First-principles data

[AM05+U] SmCsSe2 in R-3m: net spin moment = 1.3 μB/atom
[DFT-LDA] C4H24Cl2N8NiO8Te4 in P-1, No. 2: net spin moment = 0.0 μB/atom
[DFT (r2SCAN)] Pd3NiCu2 in P4/mmm: net spin moment = 0.2 μB/atom
[DFT (r2SCAN)] Ca2Co2N3 in C2/m, No. 12: net spin moment = 0.5 μB/atom
[DFT (r2SCAN)] Ba2DyBiO6 in Fm-3m, No. 225, P = 4 GPa: net spin moment = 0.5 μB/atom
[r2SCAN+rVV10] Co3Pt in P-6m2, No. 187: net spin moment = 1.5 μB/atom
[DFT (r2SCAN)] TiFeRhGe in F-43m, No. 216: net spin moment = 0.3 μB/atom
[sX-LDA] CaSc2FeS6 in R-3: net spin moment = 0.6 μB/atom